First-principles data

When a S_O-F_O pair in monoclinic HfO2 is calculated with PBE0 (remark: F_O–S_O(+5) may not be converged; a level of F_O–S_O may be missing), the binding energy (positive if they attract) (F_O(+1) + S_O(+4) → F_O–S_O(+5)) is -0.59 eV.
When a Ti_Zr-Ca_Zr pair in monoclinic ZrO2 is calculated with PBE0, the binding energy (positive if they attract) (Ca_Zr(-2) + Ti_Zr(0) → Ca_Zr–Ti_Zr(-2)) is 0.35 eV and the binding energy (positive if they attract) (Ca_Zr(-2) + Ti_Zr(-1) → Ca_Zr–Ti_Zr(-3)) is -0.25 eV.
We ran DFT-r2SCAN on a Hf_Si-B_Si pair in low quartz (SiO2) (remark: the host may rearrange around B_Si–Hf_Si(+1)) and found that its binding energy (positive if they attract) (B_Si(+1) + Hf_Si(0) → B_Si–Hf_Si(+1)) is 0.36 eV.
When a S_O-S_O pair in wurtzite ZnO in P63mc, No. 186 is calculated with DFT-HSE06, the binding energy (positive if they attract) (Fermi level at mid-gap) is -0.07 eV, the binding energy (positive if they attract) (Fermi level at the conduction band's bottom) is -0.07 eV and the binding energy (positive if they attract) (between neutral defects) is -0.07 eV.